Simulation summary

At the ωB97M-V/C-PCM//B3LYP-D4 level, aqueous Si–Si hydrolysis of the silicon model cluster SiH(SiH₃)₂–SiH₃ (3 further explicit waters, in pure water, direct path with no adduct) (remark: this method missed its lab check; the change with temperature is unreliable) shows a decadic logarithm of the Eyring–Polanyi rate per bond in s⁻¹ at 80 °C in neat water of -11.2 and a decadic logarithm of the Eyring–Polanyi rate per bond in s⁻¹ at 160 °C in neat water of -8.1.
At the ωB97M-V/C-PCM//B3LYP-D4 level, the aqueous-phase scission of the Si-O linkage by HF with H₃O⁺ in the Si(CH₃)(OH)₂-OSiH₃ cluster representing a low-κ organosilicate dielectric (3 further explicit waters, etchant at 1 mol/L, its parts already together, associative path) (remark: this method missed its lab check; the change with temperature is unreliable) shows a log10 of the reaction rate per bond in 1/s from the Eyring equation at 80 °C with the preassociated etchant complex at 1 M of 2.3.